Simulation summary

crystal, symmetry, system, method, remark, near-EF spin polarization [%]
Heusler NbCo2Al, Fm-3m, "neutral Co-on-Nb antisite defect (Co_Nb), 32-atom simulation cell", HSE06, "doubtful: the average over energy may be far from the value at the Fermi level itself, and can even change the other way", 31.07